DFT results

When Fe2Ge2O3Cl8 [P-3] is calculated with r2SCAN+U+rVV10, the E_form is -1.02 eV/atom.
We ran r2SCAN+U on Ni2ScNbO6 [P21] and found that its net magnetization is 0.00 μ_B/atom.
When NbCuSiSb [Cmcm] is calculated with DFT-r2SCAN, the density ρ is 7.66 g/cm3, the E_hull (compound itself excluded from the hull) is 62 meV atom⁻¹, the crystal binding energy relative to isolated atoms is 4.72 eV/atom and the DOS(EF) is 0.21 per eV per atom.
We ran r2SCAN+rVV10 on the (110) surface of BiSbCl8 [P2] and found that its E_surf is 0.11 J/m².
We ran DFT-r2SCAN on Y2MgO4 [Cmc21] and found that its E_form is -3.49 eV/atom.
When PdAl2O4 (palladium aluminate) [P2/m] is calculated with r2SCAN+rVV10, the E_form is -2.53 eV/atom.
We ran r2SCAN+rVV10 on PNTe [P1] and found that its calculated E_gap is 0.71 eV.
We ran r2SCAN+rVV10 on BiScSnO5 [Cc] and found that its density ρ is 7.13 g/cm3, its E_hull (compound itself excluded from the hull) is 80 meV atom⁻¹ and its crystal binding energy relative to isolated atoms is 5.38 eV/atom.
We ran G₀W₀@r2SCAN on ringwoodite (magnesium orthosilicate) and found that its calculated G0W0+SOC direct band gap is 8.66 eV and its calculated energy of the minimum direct gap above Eg in G₀W₀ with SO coupling is 0.02 eV.
We ran DFT-HSE06 on BeAs2O6 [C2] and found that its calculated E_gap is 5.26 eV.
We ran r2SCAN+U on CrO(PO4) [P4/n] and found that its net magnetization is 0.14 μ_B/atom.
When HfTe2Se3 [Cmcm] is calculated with r2SCAN+rVV10, the B0 is 26 GPa.